First-principles data

Formula & System & Method & Remark & Result \\
\hline
Cl⁻ + SiFBr2⁺ ion-pair channel of gas-phase SiFClBr2 under electron impact & - & r²SCAN-D4//ωB97X-D3(BJ) & not checked against measurements & reaction threshold energy from thermochemistry at 0 K 9.02 eV \\
interstitial H at the coincidence interface of C54 TiSi2(001) with Ta-terminated WC-type TaN(0001) & one solute atom per 1.38 nm², matched at 7:19 surface cells, rotated by 4.2°, TaN strained by -1.2% and -1.8%, with a the shortest axis and c the longest & RPBE & the same calculation in r2SCAN missed its lab check; an idealized interface, with no sites tried inside the TaN; the conductor would break within itself first & effect of solute on work of separation, per solute atom, Rice-Wang (positive = cohesion-enhancing, negative = embrittling), TiSi2-side fracture surface carrying the solute -0.15 eV \\
interstitial Al impurity in a-Si:H with hydrogen concentration of 10 at.% & q = +1, midgap Fermi level, mean over the most stable site in each supercell & r²SCAN+rVV10 on r²SCAN geometries & not checked against measurements; a learned potential made the glass; the glass settled further in some cells & E_sol (ref. bulk Al) -0.09 eV; E_sol (ref. free Al atom) -3.83 eV \\
β-Ga2O3 (C2/m) with Sn on 8.33% of the Ga sites (3.2×10²¹ cm⁻³) & periodic array of neutral dopants, site beside 6 O, at the undoped r2SCAN lattice, site symmetry m, no spin-orbit coupling & TASK on r²SCAN geometries & the same calculation in HSE06 missed its lab check & computed host band gap change from the same number of free electrons alone (jellium countercharge, no dopant atoms) -0.112 eV; optical bandgap increase of the undoped host with as many excess electrons in a homogeneous neutralizing background 1.733 eV; optical effective mass for the same electron doping modelled by a uniform neutralising background instead of dopants 0.593 m_0; unscreened free-carrier plasma energy of the undoped crystal with as many electrons and a uniform neutralising background 2.72 eV \\
amorphous InGaZnO4 of low density (4.75 g/cm³) & Zn atom (bonded to 4 O at 1.89 to 2.05 Å), defect-free, quenched sample 1 & HSE06 on r²SCAN geometries & such values missed their lab check; a learned potential made the glass & nuclear quadrupole coupling constant C_Q of ⁶⁷Zn 24.5 MHz \\
monoclinic gallium oxide & Sc_Ga, oct. Ga site, uncharged, defect conc. 1E20/cm³ & PBEsol (partly with r²SCAN force constants) + T-matrix and Boltzmann transport & the same calculation in r2SCAN missed its lab check; the longest shear waves are probably too slow & mean inverse phonon lifetime at 1 THz from the defect mass difference alone 0.011 ns⁻¹ \\
otherwise clean Si(001)-2×1 & reaction SiH2CH3* → SiH2* + CH3* (decomposition of an adsorbed fragment; the group's CH3 moves to a surface Si atom that is bonded to its site, and its Si atom bonds to a surface Si atom that is bonded to its site) at neighbouring atoms of two dimers in one row (Si-SiH2CH3 and Si-H), 2.36 nm² cell & r²SCAN+rVV10 & this method missed its lab check on barriers; a bare dimer is flat rather than buckled in some state & E_act 1.14 eV; reverse reaction barrier 1.31 eV \\
monoclinic zirconia & Ge_i, at the global minimum of its migration energy profile & DFT-r2SCAN & a rival form or path lies close; an unsure charge correction; not checked against measurements & charge-state +4 relaxation volume, Fermi level pinned to the valence band edge 10.5 Å^3; relaxation volume for q = +4, EF at the CBM 11.0 Å^3 \\
CHCHC* on C-precovered Rh(111), 4.0 C nm⁻² & simulation cell of 1.01 nm² in the surface plane & RPBE//rev-vdW-DF2 & the same calculation in rev-vdW-DF2 missed its lab check on clean surfaces; the layer rearranges into a higher form than its reference, and a lower one may exist & ΔEf [CH4(g)/H2(g) reference] 4.81 eV; ΔΔE_ads vs. clean surface (positive = weaker binding) 0.58 eV \\
pre-reaction complex of the gas-phase oxidative addition RhCl(PF3) + CH4 → RhH(CH3)Cl(PF3) & 2S+1 = 3 & PW6B95-D3(BJ)//ωB97X-D3(BJ) & not checked against measurements; a structure keeps a stray imaginary mode & H(298 K) − ΣH(free reactants, 298 K) -10.8 kJ/mol \\
gaseous CoI & name: cobalt monoiodide & ωB97X-D3(BJ) & - & Hirshfeld atomic charge of Co 0.26 e; Hirshfeld atomic charge of I -0.26 e; Hirshfeld ρs(Co) 1.96; Hirshfeld ρs(I) 0.04 \\
NH2 adsorbed on the Si-terminated (10-11) surface of hexagonal MoSi2 & - & rev-vdW-DF2 & this method missed its lab check & ΔEf [NH3(g)/H2(g) reference] -1.24 eV \\
second transition state in the aqueous cleavage of the Si-N bond of Si(OH)3-NH2 (a cluster model of silicon nitride) by water (helped by ethylenediamine) & 3 further explicit waters, etchant at 1 mol/L, associative path; at this point: H transfer & B3LYP-D4/C-PCM & - & r(Si–N_leaving) 2.020 Å; unsigned wavenumber of the imaginary mode 775 1/cm \\
thermal ALD process for WSi2 with WF6 as the first precursor and SiH4 as the second reactant on Si-terminated tetragonal WSi2(112) & doses: 10 Pa for 2 s then 100 Pa for 10 s, with 5 s purges & a mean-field microkinetic model on optB88-vdW//rev-vdW-DF2 (worse than guessing on published processes) & this model missed its lab check; some by-products' volatility is assumed; saturation is unsure, as dense layers rebuild the surface; a dose's limit may be the assumed depth at some temperatures & T_low of the atomic layer deposition window, scanned from 50 to 400 °C 350 °C; ALD window upper limit (scan range 50–400 °C) 400 °C \\
amorphous SiO2 with 4.1 OH per nm² & C atom (in a molecule with no bond to the surface; bonded to 2 H, C and Ru; one of 2 alike) of intact adsorbed (2,4-dimethylpentadienyl)(ethylcyclopentadienyl)ruthenium, coverage 0.69 per nm² & r²SCAN on r²SCAN+rVV10 geometries & one small patch, and a learned potential made the glass; the surface is metastable, as it has a lower form & Bader atomic charge q(C) in the electronic ground state -0.09 e; final-state partial charge on C from Bader analysis, including the charge of the core hole -1.19 e; change in adsorbate Bader electron population from the ground state to the core-hole state (overestimates electron transfer) 0.06; spread of the C 1s initial-state shifts across like atoms (highest minus lowest) 0.10 eV \\
gas-phase reaction Ir(thd)(chd) + H2 → IrH(chd) + Hthd & chd: 1,3-cyclohexadiene, thd: 2,2,6,6-tetramethyl-3,5-heptanedionato & transition-state theory on r²SCAN-D4//PBE0-D3(BJ) & not checked against measurements; the saddle lies below the separated products; oxidative addition wasn't searched & log10 of the pseudo-first-order rate constant in s⁻¹ at 100 Pa of co-reactant and 200 °C -6.7; log10 of the pseudo-first-order rate constant in s⁻¹ at 100 Pa of co-reactant and 300 °C -4.3; log10 of the pseudo-first-order rate constant in s⁻¹ at 100 Pa of co-reactant and 400 °C -3.0 \\
Ru(0001)-(1×1)-H with H in all fcc hollows & N atom (bonded to 2 H and N, and to Ru of the surface) of intact adsorbed N2H4, coverage = 0.99/nm2 & r²SCAN+rVV10 & - & N-H bond distance 1.02 Å; nitrogen–nitrogen bond length 1.44 Å; interatomic distance of the N-Ru bond (adsorbate to substrate) 2.34 Å; height along the surface normal, measured from the adsorbate-free slab's topmost heavy atom 2.4 Å \\
reaction AlH(hfac)* → AlH* + hfac* on Al-terminated θ-CuAl2(001) & hfac: hexafluoroacetylacetonate & rev-vdW-DF2 & this method puts whole depositions too far uphill; the surface itself rearranges & ΔE of reaction with adsorbates at infinite separation 0.04 eV \\
the gas-phase dissociation HfCl(OH)3 → Hf(OH)3 + Cl & - & B2GP-PLYP-D3(BJ)//ωB97X-D3(BJ) & not checked against measurements & bond strength (BDE, 0 K) 5.38 eV \\
tetragonal (P42/nmc) ZrO2 with Sc on 3.12% of the cation sites and Cl on 1.56% of the anion sites & stress-free, one quasi-random Zr31ScO63Cl cell & r²SCAN+rVV10 & - & mean Sc charge state from Bader partitioning, positive for electron loss 2.07 e; mean Zr charge state from Bader partitioning, positive for electron loss 2.69 e; mean O charge state from Bader partitioning, positive for electron loss -1.35 e; mean Cl charge state from Bader partitioning, positive for electron loss -0.70 e \\
M-phase (P21/c) HfO2 (001) film with 6 layers of metal ions and vacuum on both sides & with 4 adsorbed H2O per face in a 26 Å² surface unit cell & r²SCAN+rVV10 & not checked against measurements & average Bader charge q of non-cation-bound H2O at the surface 0.00 e; average bond length of surface H2O bonded to 1 metal atom 2.28 Å; mean Bader charge of surface μ_1-H2O 0.01 e \\
Mo in fcc Cu at the Σ = 11 symmetric tilt boundary, GB plane (113), rotation axis [1-10] & Cu substitutional site, 2.2 Å off the boundary plane, 1 solute/0.85 nm² & DFT-r2SCAN & this method missed its lab check & segregation energy from substitutional solution in bulk copper (negative when the solute is bound) -0.12 eV \\
the gas-phase ligand exchange RhF6 + Si2H6 → RhHF5 + SiH3SiH2F & - & ωB97X-D3(BJ) & a species has a lower, rearranged form & distance between the newly bonded Rh and H atoms in the first product 1.55 Å; BO_Mayer(Rh–H) of the new bond in product 1 0.82; Hirshfeld atomic charge of rhodium in product 1 0.92 e \\
beta-silicon nitride & As_N, neutral defect, As relaxed away from the ideal 6h N position & DFT-PBEsol & its small supercell probably lowers the symmetry & shortest As–Si distance among the neighbors of As and of its initial site 2.19 Å; As–Si stretching force constant for the nearest Si among the neighbors of As and of its initial site 15.5 eV/Å²; As–Si distance for the 2nd to 3rd nearest Si atoms among the neighbors of As and of its initial site 2.21 Å; k_stretch(As–Si) for the 2nd–3rd nearest Si neighbouring As or its starting site 14.5 eV/Å² \\